First-principles data

Q: What does GFN1-xTB (tight binding) give for WS2 in P63/mmc (+2.4% biaxial strain in the (0001) plane, other dimensions held)?
A: The softest optical mode frequency at q = 0 (negative if unstable) is 20.84 1/cm.

Q: What does r²SCAN give for InGaAl2Sb4 in Pmm2 (remark: doubtful)?
A: The static dielectric constant is 13.9.

Task: estimate the r²SCAN result for MoB in I4_1/amd (ε_biax = +2% in the (100) plane).
Answer: calculated E_gap 0.00 eV
When unstrained MoB (α, I41/amd) is measured, the band gap is 0 eV (metallic, no gap).

Task: estimate the LDA result for MnNbCl6 in P-31m (in the unit cell of MnNbBr6).
Answer: largest single-site spin moment (m_max) 4.037 μB

Q: What does PET-OMat-S (machine-learned potential) give for BiNb2SbS4 in P-3m1 (ε_biax = -0.5% in the (0001) plane)?
A: The strain energy per atom is 0.703 meV per atom and the mean biaxial stress (tension positive) is -1.047 GPa.

Task: estimate the MACE-MPA-0 (machine-learned potential) result for Ta2O3Se in P3m1 (remark: doubtful: it includes the strain energy of another functional's geometry).
Answer: formation enthalpy -1.92 eV atom⁻¹

Q: What does PBE give for Ge5SSe2Te2 in Cm (remark: doubtful: it includes the strain energy of another functional's geometry)?
A: The formation enthalpy is -0.15 eV atom⁻¹.

Task: estimate the PET-MAD-S 1.6 (machine-learned potential) result for TaMo3As4 in P-6m2 (+2% uniaxial strain along [0001], other dimensions held).
Answer: strain energy per atom 8.235 meV per atom and axial stress under uniaxial loading (tensile positive) 7.971 GPa

Task: estimate the PBE result for CdSb2 in Pna2_1.
Answer: mass density 5.302 g/cm3, nearest-neighbor distance averaged over all atoms 2.839 Å, lattice parameter along the a axis 11.34 Å, length of lattice vector b 6.288 Å, c 6.255 Å and mean bond length between the Sb site and its 2 nearest neighbours 2.844 Å

Q: What does revPBE give for hexagonal La2O3 in P-3m1?
A: The calculated E_gap is 3.89 eV.
In the lab, La2O3 (P-3m1) shows a band gap of 5.5 eV.

Task: estimate the PBEsol result for TaNbP2 in Imm2.
Answer: lattice parameter along the a axis 3.307 Å, length of lattice vector b 3.321 Å, c 11.29 Å, mass density 8.992 g/cm3, nearest-neighbor distance averaged over all atoms 2.513 Å and d_min(P–first shell) 2.513 Å

Task: estimate the PBEsol result for TaRu2Ag in Fm-3m (at 10 GPa).
Answer: lattice parameter along the a axis 6.149 Å, mass density 14.02 g/cm3, nearest-neighbor distance averaged over all atoms 2.663 Å, d_min(Ta–first shell) 2.663 Å, maximum first-shell Ta–neighbour separation r_max 2.663 Å and relative volume change -3.646 %